KZnSb2 [P4/nmm] | r2SCAN+rVV10 | energy above competing phases 57 meV/atom | states at Fermi level 0.27 per eV per atom
ThMnSi [P4/nmm] | r2SCAN meta-GGA | energy above competing phases -6 meV/atom | states at Fermi level 0.43 per eV per atom
YRhPtSnSi [P4/nmm] | r2SCAN meta-GGA | energy above competing phases 4 meV/atom | states at Fermi level 0.35 per eV per atom
P8Cl [C2/m] | r2SCAN+rVV10 | energy above competing phases 18 meV/atom
TlAu3I4 [#2] | r2SCAN+rVV10 | energy above competing phases 39 meV/atom
ordered Ta2.5Nb0.5S2 [#39] | r2SCAN+rVV10 | energy above competing phases 9 meV/atom | cohesive energy 6.97 eV/atom
FeClF2 [#141] | r2SCAN+U | energy above competing phases 27 meV/atom
KSi3AsSe5 [P1] | r2SCAN meta-GGA | energy above competing phases 53 meV/atom | cohesive energy 3.63 eV/atom